First-principles data

| crystal | space group | case | theory | calculated width of the largest electronic gap close to EF [eV] | calculated energy gap between occupied and unoccupied states [eV] | observed |
|---|---|---|---|---|---|---|
| diamond (C) | - | substitutional Co (Co_C), 1 out of 54 | MS-B86bl | 2.295 | 0.000 | undoped C (diamond, Fd-3m): band gap = 5.3 eV (0 K) |
| BaGa2O4 | Cc, #9 | - | DD-r²SCANH | 6.320 | 6.320 | - |